First-principles data

[rVV10] Mo₃NbSSe₇ [P3m1, no. 156]: DOS within ~0.4 eV of E_F = 0.254 states/eV per atom
[r2SCAN+rVV10] Au₅NaZn [I4̄m2, no. 119] (remark: doubtful: the k-mesh, or the interpolation on it, may be too coarse): DOS within ~0.2 eV of E_F = 0.193 states/eV per atom
[PBEsol+SOC] Ag₃Al₃Co₂ [P4/mmm, no. 123], at 5 GPa: magnetization M = 0.10 μB/atom
[HSE06] GeNScTi [P3̄m1, no. 164] (remark: without LO-TO splitting): top zone-centre optical mode = 567 1/cm
[mBJ] Ca3CdS4 [Pmmm]: onset energy of strong light absorption (abs. coeff. 10/μm) = 4.172 eV, reflectance at 589 nm = 15.19 %, refractive index n (λ = 589 nm) = 2.277, k at 589 nm = 0.000, refractive index n (λ = 193 nm) = 2.341, k at 193 nm = 1.584
[optB88-vdW] TaTiCo3Cu [R3m], +2.4% uniaxial strain along [0001], other dimensions held: computed band-gap energy = 0.00 eV
[OFR2] Ca2Ir4InGe3 [P-4m2], -3.6% uniaxial strain along [001]: DOS within ~0.2 eV of E_F = 0.441 states/eV per atom
[r2SCAN] AgAl₂NaTe₄ [I4̄, no. 82]: average volume per atom = 32.4 A^3/atom
[PBEsol] Bi₂KPb₂Rb [P3m1, no. 156]: average volume per atom = 40.2 A^3/atom
[r2SCAN] ZrNbW4Cr2N4 [I4mm], +2.4% uniaxial strain along [001], other dimensions held: mean nearest-neighbour (NN) spacing = 2.136 Å, shortest center-to-vertex distance in the Cr coordination polyhedron = 1.966 Å, longest center-to-vertex distance in the Cr coordination polyhedron = 2.007 Å
[r2SCAN] GaInO₆Sc₂ [R3, no. 146], R3-type order, 67% pairs of dissimilar atoms: theoretical density = 5.017 g cm⁻³, mean nearest-neighbour (NN) spacing = 2.025 Å, lattice parameter a = 5.306 Å, unit cell dimension c = 30.17 Å
[PBEsol] Al₅Co₂CuNiRu [Amm2, no. 38]: average volume per atom = 12.1 A^3/atom